Simulation summary

Au4 Cu1 Si1 (P4/mmm); r2SCAN meta-GGA; ε<sub>2</sub> at 0.5 eV excluding the intraband (Drude) term: 80; ε<sub>2</sub> at 0.75 eV excluding the intraband (Drude) term: 41; ε<sub>2</sub> at 1 eV excluding the intraband (Drude) term: 29; ε<sub>2</sub> at 1.25 eV excluding the intraband (Drude) term: 24; ε<sub>2</sub> at 1.5 eV excluding the intraband (Drude) term: 16; ε<sub>2</sub> at 2 eV excluding the intraband (Drude) term: 7.8
GdCrVO6 (Cc); r2SCAN+U; formation enthalpy: -2.7 eV per atom